We ran HSE06@PBE on NaInSe2 (R-3m) (at 1 GPa) and found that its calculated smallest direct gap is 2.103 eV. When GaB<sub>2</sub>N<sub>2</sub>P (P3m1, trigonal) is calculated with LDA, the calculated smallest direct gap is 1.430 eV.